First-principles data

formula & symmetry & method & near-Fermi-level density of states (DOS, window half-width ≈ 0.2 eV) [states/eV per atom] & average Fermi velocity [10⁵ m/s] \\
\hline
Sc2B & P-3m1, trigonal & r²SCAN+D3(BJ) & 0.823 & 2.442 \\